First-principles data

| Compound | Space group | Theory | Remark | net spin moment [Bohr magnetons per atom] |
|---|---|---|---|---|
| Ca₆FeCrN₆ | P-6, #174 | r2SCAN | the magnetic order is undecided | 0.00 |